{"compound": "clean (111) surface of copper", "system": "butylsilane adsorbed, lateral cell area: 0.88 nm²", "method": "optB88-vdW//r²SCAN+rVV10", "remark": "not checked against measurements", "ΔE_ads for the molecularly adsorbed state (negative = stable) [eV]": -0.47}